{"compound": "reaction Al(N(CH3)2)2(Cp)* → Al(N(CH3)2)(Cp)* + N(CH3)2* on Al/Cu-terminated θ-CuAl2(101)", "method": "rev-vdW-DF2", "remark": "this method missed its lab check; the surface itself rearranges", "activation energy from the adsorbed reactant [eV]": 0.39}
{"compound": "reaction NiCp(NO)* → Ni(Cp)* + NO* on Ni-terminated δ-Ni2Si(100) (axes b < a < c) precovered with 3.8 Cl per nm²", "system": "simulation cell of 1.05 nm² in the surface plane", "method": "rev-vdW-DF2", "remark": "this method missed its lab check on clean surfaces' barriers; the layer rearranges into a higher form than its reference, and a lower one may exist; an adsorbate's ring lies on the surface, and has nearly left its metal", "activation energy from the adsorbed reactant [eV]": 0.58}